We ran r2SCAN molecular dynamics on the recoil ejection of Al from the surface of (111)-oriented aluminum with 4.8 × 10¹⁴ oxygen atoms/cm² added to its bare surface (one trajectory following a 6.754 eV push of Al directly away from the surface along its normal, 8 Al-Al and 2 Al-O bonds holding it, 0.70 Å beneath the uppermost atom, 0.83 nm² cell at 0 K) and found that its Al restoring force (t = 7.85 fs) is 0.98 eV/Å, its Al restoring force (t = 15.95 fs) is 0.82 eV/Å, its Al restoring force (t = 22.92 fs) is 1.66 eV/Å, its Al restoring force (t = 31.96 fs) is 2.12 eV/Å, its Al restoring force (t = 42.26 fs) is 2.05 eV/Å and its Al restoring force (t = 52.21 fs) is 1.75 eV/Å.